compound & symmetry & functional & result \\
\hline
Sr3Sn4Se7 & C2 & HSE06 & computed minimum direct energy gap 1.24 eV \\
K2Yb5Si12 & P-4m2 & r2SCAN+rVV10 & volume 20 Å³/atom \\